model 2 of an O vacancy with added 2 H near the a-SiO2/a-InGaZnO4 interface, 5.7 Å into the a-SiO2 from interface 2
functional: DFT-HSE06
remark: one site in one model; the passivant doesn't stay bonded at the defect; includes a wider rearrangement of the stack; an unsure charge correction; this method missed its lab check
+4/0 trap level above the valence band edge of amorphous InGaZnO4: 2.21 eV

V_O plus 2 N replacing 2 neighboring O, near the a-Al2O3/a-InGaZnO4 heterointerface, 1.5 Å into the a-InGaZnO4 from interface 1
functional: DFT-HSE06
remark: one site in one model; this method missed its lab check
+3/+2 trap level above the valence band edge of amorphous InGaZnO4: 1.18 eV